Calculated properties

Calculations on In2PSb (C2/m) with LDA yield a density of electronic states g(E) within roughly 0.2 eV on either side of the Fermi level of 0.486 states/eV per atom and a mean carrier speed at the Fermi energy of 7.787 10⁵ m/s.
Calculations on TaRh (P21/m) with M06-SX yield a density of electronic states g(E) within roughly 0.2 eV on either side of the Fermi level of 0.402 states/eV per atom and a mean carrier speed at the Fermi energy of 7.507 10⁵ m/s.
With HSE, we obtain for La2AgAuIn2Ga4 (C2) (-1.6% biaxial strain in the (001) plane) a density of electronic states g(E) within roughly 0.2 eV on either side of the Fermi level of 0.234 states/eV per atom, a ΔE vs. the undeformed cell of 5.667 meV atom⁻¹ and a half-trace of the in-plane stress tensor (compression negative) of -2.674 GPa.
Calculations on RuNiCuAl3 (P4mm) with rev-vdW-DF2 yield a density of electronic states g(E) within roughly 0.2 eV on either side of the Fermi level of 0.378 states/eV per atom.
Calculations on Al4Sb3As (R-3m) with GGA-PBEsol yield a density of electronic states g(E) within roughly 0.2 eV on either side of the Fermi level of 0.413 states/eV per atom, a shear modulus (VRH average) of 27.11 GPa, an E_Hill of 72.22 GPa, an elastic stiffness c11 of 104.9 GPa, an elastic stiffness c12 of 49.24 GPa and an elastic stiffness c13 of 57.40 GPa.
Calculations on BaMg2AgGa (I4mm) with GGA-PBEsol (remark: doubtful: it relaxed to a cell whose proportions differ from the given one's by over 8%) yield a density of electronic states g(E) within roughly 0.2 eV on either side of the Fermi level of 0.851 states/eV per atom, a free-carrier plasma energy averaged over all directions of 4.571 eV, a basal-plane Drude plasma energy ħω_p of 4.589 eV, a c-axis unscreened plasma energy of 4.537 eV, an orientationally averaged ρλ figure of merit of 12.19 10⁻¹⁶ Ω m² and an ab-plane ρ × λ of 10.72 10⁻¹⁶ Ω m².
With optB88-vdW, we obtain for Ni3Au2Bi (P-6m2) a density of electronic states g(E) within roughly 0.2 eV on either side of the Fermi level of 0.837 states/eV per atom.
Calculations on Ti2Rh (I4/mmm) (-3.6% biaxial strain in the (001) plane, other dimensions held) with r²SCAN (remark: doubtful: the average over energy may be far from the value at the Fermi level itself, and can even change the other way) yield a density of electronic states g(E) within roughly 0.2 eV on either side of the Fermi level of 0.381 states/eV per atom.
With HSE, we obtain for RhPt2Sn (P4/mmm) (-2.4% uniaxial strain along [110]) a density of electronic states g(E) within roughly 0.2 eV on either side of the Fermi level of 0.496 states/eV per atom, a mean carrier speed at the Fermi energy of 3.600 10⁵ m/s, a ΔE vs. the undeformed cell of 8.732 meV atom⁻¹ and a longitudinal stress in uniaxial tension (+) or compression (−) of -8.193 GPa.
With mBEEF, we obtain for NbPdGa (P63/mmc) a density of electronic states g(E) within roughly 0.2 eV on either side of the Fermi level of 0.561 states/eV per atom.
Calculations on Ti6O (P-31m) (+3.6% uniaxial strain along [0001]) with r²SCAN yield a density of electronic states g(E) within roughly 0.2 eV on either side of the Fermi level of 0.773 states/eV per atom, a ΔE vs. the undeformed cell of 14.95 meV atom⁻¹ and a longitudinal stress in uniaxial tension (+) or compression (−) of 8.375 GPa.
Calculations on Ag5Cu (P4/mmm) with GGA-PBEsol yield a density of electronic states g(E) within roughly 0.2 eV on either side of the Fermi level of 0.275 states/eV per atom, a free-carrier plasma energy averaged over all directions of 8.799 eV, a basal-plane Drude plasma energy ħω_p of 8.858 eV, a c-axis unscreened plasma energy of 8.680 eV, an orientationally averaged ρλ figure of merit of 8.303 10⁻¹⁶ Ω m² and an ab-plane ρ × λ of 8.049 10⁻¹⁶ Ω m².
Calculations on CuGaAl (P4/nmm) with LDA yield a density of electronic states g(E) within roughly 0.2 eV on either side of the Fermi level of 0.290 states/eV per atom.
Calculations on La2ZnIn (Pmm2) with r²SCAN yield a density of electronic states g(E) within roughly 0.2 eV on either side of the Fermi level of 0.782 states/eV per atom, a mean carrier speed at the Fermi energy of 2.746 10⁵ m/s, a free-carrier plasma energy averaged over all directions of 2.623 eV and an orientationally averaged ρλ figure of merit of 23.00 10⁻¹⁶ Ω m².
With WC, we obtain for HfAuCuZn (F-43m) a density of electronic states g(E) within roughly 0.2 eV on either side of the Fermi level of 0.348 states/eV per atom, a mean carrier speed at the Fermi energy of 5.964 10⁵ m/s and an elastic stiffness c12 of 156.2 GPa.
Calculations on WRu2Ni (P4/mmm) with GGA-PBEsol yield a density of electronic states g(E) within roughly 0.2 eV on either side of the Fermi level of 0.595 states/eV per atom and a mean carrier speed at the Fermi energy of 4.542 10⁵ m/s.
With optB88-vdW, we obtain for GaGeSi6 (R3) a density of electronic states g(E) within roughly 0.2 eV on either side of the Fermi level of 0.192 states/eV per atom.
Calculations on AgScIrPt (F-43m) with HSE yield a density of electronic states g(E) within roughly 0.2 eV on either side of the Fermi level of 0.399 states/eV per atom and a mean carrier speed at the Fermi energy of 7.027 10⁵ m/s.
Calculations on YNiB2 (Amm2) with r2SCAN+rVV10 yield a density of electronic states g(E) within roughly 0.2 eV on either side of the Fermi level of 0.572 states/eV per atom and a mean carrier speed at the Fermi energy of 2.842 10⁵ m/s.
Calculations on HfTiNb8 (Cmmm) with GGA-PBEsol yield a density of electronic states g(E) within roughly 0.2 eV on either side of the Fermi level of 1.537 states/eV per atom.
Calculations on YRhIn2 (Cmcm) (-0.8% biaxial strain in the (100) plane) with r2SCAN+SOC yield a density of electronic states g(E) within roughly 0.2 eV on either side of the Fermi level of 0.505 states/eV per atom, a ΔE vs. the undeformed cell of 0.947 meV atom⁻¹ and a half-trace of the in-plane stress tensor (compression negative) of -0.890 GPa.
Calculations on Co2PtNi (I4/mmm) (-1% biaxial strain in the (100) plane) with LDA (VWN) yield a density of electronic states g(E) within roughly 0.2 eV on either side of the Fermi level of 1.183 states/eV per atom, a mean carrier speed at the Fermi energy of 2.903 10⁵ m/s, a degree of spin polarisation around EF of -68.05 % and a highest spin magnetic moment among all atomic sites of 1.748 Bohr magnetons.
Calculations on La3CuGe3 (Imm2) with HSE yield a density of electronic states g(E) within roughly 0.2 eV on either side of the Fermi level of 0.703 states/eV per atom.
Calculations on SrAu2GaSn (I-4m2) with HSE yield a density of electronic states g(E) within roughly 0.2 eV on either side of the Fermi level of 0.373 states/eV per atom.
With MS2, we obtain for Ru2Al7 (P-31m) (remark: doubtful) a density of electronic states g(E) within roughly 0.2 eV on either side of the Fermi level of 0.533 states/eV per atom.
Calculations on ZrTi3B2S2 (P3m1) with r²SCAN yield a density of electronic states g(E) within roughly 0.2 eV on either side of the Fermi level of 0.479 states/eV per atom.
Calculations on YbHgSn (P63mc) (+2% biaxial strain in the (0001) plane, other dimensions held) with GGA-PBEsol (remark: doubtful) yield a density of electronic states g(E) within roughly 0.2 eV on either side of the Fermi level of 1.447 states/eV per atom.
Calculations on Al2TaC3 (P-3m1) (-1% biaxial strain in the (10-10) plane) with HSE yield a density of electronic states g(E) within roughly 0.2 eV on either side of the Fermi level of 0.206 states/eV per atom, a ΔE vs. the undeformed cell of 2.752 meV atom⁻¹ and a half-trace of the in-plane stress tensor (compression negative) of -4.654 GPa.
Calculations on In2Se (R-3m) with SOGGA yield a density of electronic states g(E) within roughly 0.2 eV on either side of the Fermi level of 0.351 states/eV per atom.
Calculations on TaRh2 (Cmcm) (-1.2% biaxial strain in the (010) plane) with r2SCAN+SOC yield a density of electronic states g(E) within roughly 0.2 eV on either side of the Fermi level of 0.627 states/eV per atom, a ΔE vs. the undeformed cell of 5.302 meV atom⁻¹ and a half-trace of the in-plane stress tensor (compression negative) of -4.750 GPa.
With optB88-vdW, we obtain for V3WSi2C2 (P3m1) (on the lattice of V3WAl2C2) a density of electronic states g(E) within roughly 0.2 eV on either side of the Fermi level of 0.837 states/eV per atom.
With GGA-PBEsol, we obtain for Al2PSb (R-3m) a density of electronic states g(E) within roughly 0.2 eV on either side of the Fermi level of 0.362 states/eV per atom, a shear modulus (VRH average) of 28.03 GPa, an E_Hill of 75.62 GPa, a Poisson's ratio (Voigt–Reuss–Hill average) of 0.349, a longitudinal wave velocity of the polycrystalline aggregate of 5.215 km s⁻¹ and a vt (polycrystal) of 2.513 km s⁻¹.